1. TiSSe (P3m1, No. 156), Bi replacing Se (site 3 of 3), site fraction 1/12: PBE+D3(BJ) substitutional energy 1.47 eV
2. NaO3Br (P213), (001) surface, 10.0 Å film: DFT-PBEsol electron affinity (EA) 2.47 eV